Q: What does DFT (PBEsol) give for the band of the symmetric C-H stretch of CH3 bonded to Si (3 modes per cell) at the reacting site after the step SiMe3(NMe2) → SiMe3* + NMe2* on bare α-quartz SiO2(0001), closed by siloxane bridges (1.4 nm² cell) (remark: not checked against measurements; the product may have lower forms; rough, from few k-points)?
A: The IR intensity per cell summed over both in-plane directions is 5.1 km/mol.